1. TaNbN2 (Pmma), 1 + 1 superlattice: GGA-PBEsol near-Fermi-level density of states (DOS, window half-width ≈ 0.4 eV) 0.196 states/eV per atom, Voigt–Reuss–Hill shear modulus 220.3 GPa, isotropic Young's modulus in the Voigt–Reuss–Hill (VRH) scheme 547.1 GPa, isotropic Poisson ratio (VRH) 0.242, longitudinal acoustic velocity (polycrystalline average) 7.339 km s⁻¹, transverse acoustic velocity vT in polycrystalline form 4.283 km s⁻¹
2. ZrNbVMn (P4/mmm), SL with (m, n) = (1, 1): GGA-PBEsol ΔHf 0.0 eV per atom